Calculations on tetragonal Mo5WRu4 [P4/mmm, No. 123] with DFT (r2SCAN) yield a theoretical density of 11.80 g/cm3, a mean nearest-neighbor separation of 2.670 Å, an a of 3.207 Å, a lattice parameter c of 14.61 Å and a ⟨dNN⟩ (Mo site, 8-fold coordination) of 2.699 Å.
Calculations on Al4SiGeS10 [P1] with DFT (r2SCAN) yield a theoretical density of 2.283 g/cm3, a mean nearest-neighbor separation of 2.175 Å, an a of 6.859 Å, a cell length b of 6.964 Å, a lattice parameter c of 9.756 Å and a ⟨dNN⟩ (Al site, 4-fold coordination) of 2.275 Å.